Simulation summary

With TM, we obtain for Ti4Ru5Al (space group P4/mmm) a N(E) within ~0.2 eV of E$_{F}$ of 0.265 states/eV per atom. Calculations on tetragonal Al$_{4}$InPSb$_{4}$ (space group #82) (external pressure of 1 GPa) with HSEsol yield a calculated E$_{g}$ of 1.69 eV. Calculations on tetragonal AgLa$_{2}$LiO$_{2}$S$_{2}$ (space group #115) with PBEsol yield an elastic stiffness constant C$_{13}$ of 51.11 GPa, an elastic stiffness constant C$_{33}$ of 98.81 GPa, an elastic stiffness constant C$_{44}$ of 34.90 GPa, a VRH Poisson's ratio of 0.278, a polycrystalline longitudinal sound velocity of 4.759 km s⁻¹ and a shear sound speed (polycrystalline) of 2.640 km s⁻¹. With rev-vdW-DF2, we obtain for triclinic As$_{4}$SO$_{7}$ (space group #2) an atomic volume of 16.5 Å^3/atom.